Simulation summary

With r2SCAN+U, we obtain for NbMoO$_2$F$_4$ (I4/m) a magnetic moment of 0.00 μB per atom. With DFT-r2SCAN, we obtain for Ta$_5$Ni$_4$As$_4$ (I4/m) a magnetic moment of 0.00 μB per atom. Calculations on Np2Pt3Si4 (Amm2) with DFT-r2SCAN yield a magnetic moment of 0.00 μB per atom. Calculations on Cr2VWO8 (Imm2) with r2SCAN+U yield a magnetic moment of 0.58 μB per atom.